Calculated properties

With DFT-HSE06, we obtain for a Ni interstitial in InP (indium phosphide) (charge +1, 1 unpaired electron) (remark: its small supercell probably lowers the symmetry; from a small supercell, whose images affect the defect strongly) a d(Ni–P) to the closest P atom of 2.25 angstrom, a k_stretch(Ni–P) for the nearest P of 4.9 eV/Å², a Ni–P distance to the 2nd nearest P atom of 2.45 angstrom, a k_stretch(Ni–P) for the 2nd closest P atom to Ni of 2.1 eV/Å², a d(Ni–P) for the 3rd nearest P atom of 2.47 angstrom and a Ni–P bond-stretching force constant k (3rd closest P atom) of 1.6 eV/Å².